| compound | system | method | solute-to-nearest-Mo distance for the Au solute [Å] | Bader partial charge of the Au impurity atom [e] | site volume of the Au solute from Voronoi tessellation [Å3] |
|---|---|---|---|---|---|
| Au at the Σ3 (111)[1-10] symmetric tilt grain boundary in bcc Mo | most stable site, one solute atom per 0.69 nm² | r²SCAN | 2.83 | -1.07 | 18.6 |